- cubic Al1 Fe1 Ru2 [Fm-3m, no. 225]: LDA (remark: not the ground state) net magnetization 0.71 μB per atom
- monoclinic C$_{12}$H$_6$N$_2$O$_2$S$_2$ [P2$_1$/c, no. 14], at p = 4 GPa: rSCAN (remark: doubtful) harmonic average of the effective mass of holes over crystal directions 2.573 m_0